Simulation summary

An O atom (bonded to 1 In, 2 Ga and 1 Zn; 2.58 Å from the defect) at an O vacancy holding one H (charge +1; as H on metal; the missing O was bonded to 2 In and 1 Ga; nearest metals Ga at 1.8 Å, In at 2.2 Å, In at 3.0 Å, Ga at 3.7 Å and Ga at 3.7 Å) in a-InGaZnO4 was studied in r2SCAN (remark: not checked against measurements; a learned potential made the glass; without the cell's charged background, about 0.2 eV higher per unit of positive charge; with the core hole its sign may differ), where its initial-state O 1s core-level binding energy shift relative to the O average in the defect-free film equals 0.71 eV and its defect-induced initial-state shift in the O 1s binding energy of the same atom equals 0.16 eV.